Within r2SCAN+D3(BJ), a Zn dopant on a Mg site (ZnMg) (next to 6 Mg and 8 Sc) in Mg₅Sc₆Al (space group Cmmm) (1/15 substitution) is found to have a ΔE_sub of -0.53 eV.
The (100) face of Hg₃STe₂ (space group Imm2) (t_film = 11.2 Å) was studied in PBEsol, where its computed minimum direct band gap equals 0.451 eV.
ordered PbS₀.₂Se₀.₆Te₀.₂ (space group Cm) was studied in HSE06, where its computed largest Eg near the Fermi energy equals 0.894 eV and its computed gap between the highest occupied and lowest unoccupied levels equals 0.894 eV.
Within vdW-DF2, the (100) face of VMoN (space group P4/nmm) (t_film = 5.8 Å) (remark: doubtful: it includes the strain energy of another functional's geometry) is found to have a surface energy σ of 2.20 J/m2.
Within PBEsol, the (001) surface of TiIrGe (space group Pnma) (3.7 Å film) is found to have an electronic density of states near the Fermi level (within about 0.2 eV) of 0.788 states/eV per atom.
Br substituting for Cl in SnClI (space group Pnma) (1 in 8) was studied in r2SCAN+rVV10, where its unit-cell edge length a equals 8.577 angstrom, its length of lattice vector b equals 4.384 angstrom, its c-axis length equals 10.22 angstrom, its average bond length at the dopant site (3 nearest neighbors) equals 2.976 angstrom and its volumetric strain based on volume per atom equals 1.292 %.
The (110) surface of Ba3Cu2Si4 (space group C2/m) (7.7 Å film) was studied in r2SCAN+SOC, where its surface energy σ equals 0.73 J/m2.
Within PET-OMat-S (machine-learned potential), a neutral vacant vanadium site (Va_V) in VPdNi₄ (space group F-43m) (relative to the pure elements, supercell of 24 atoms) is found to have an E_f of 3.23 eV.